Computed values

Compound & Space group & Method & Reflectance (450 nm) [%] & Reflectance (550 nm) [%] & Reflectance (633 nm) [%] & Reflectance (650 nm) [%] \\
\hline
ErAgGe & P$\bar{6}$2m, No. 189 & r2SCAN & 46 & 46 & 48 & 48 \\